Simulation summary

* SnAgLa3S7 in P63: evGW@r2SCAN theoretical widest gap near the Fermi level 4.283 eV, theoretical gap between filled and empty levels 4.283 eV